Q: What does PET-OMat-S (machine-learned potential) give for a tin substitutional on aluminum in ordered Ga0.5Al0.5Sb (R3m) (1 in every 7 substituted)?
A: The substitution energy is 0.62 eV.